{"formula": "β-Si3N4", "sg": "P63/m", "case": "Mn on Si's site, charge +1, spin 1, about Cs symmetry, nucleus: N with 1 Mn at 1.74 Å and 2 Si at 1.78 Å, 1.74 Å from the atom with the most spin", "xc": "HSE06", "isotropic ¹⁴N hyperfine coupling a [MHz]": -6.63, "axial ¹⁴N hyperfine coupling b (A∥ = a + 2b) [MHz]": 1.83, "quadrupole coupling eQVzz/h of ¹⁴N [MHz]": 1.05, "field-gradient asymmetry η": 0.21, "net spin on the atom (in its Voronoi cell) [electrons]": -0.123, "net s spin on the atom (in its PAW sphere) [electrons]": -0.007}